Computed values

Task: estimate the DFT (r2SCAN) result for Ta4GaC2P (space group P-6m2).
Answer: average net Bader charge per Ta atom 1.53 e, average net Bader charge per Ga atom -0.74 e, average net Bader charge per C atom -2.01 e and average net Bader charge per P atom -1.36 e

Task: estimate the DFT (r2SCAN) result for PdGaCrO6 (space group P42nm).
Answer: average net Bader charge per Pd atom 1.61 e, average net Bader charge per Ga atom 2.05 e, average net Bader charge per Cr atom 2.20 e and average net Bader charge per O atom -0.98 e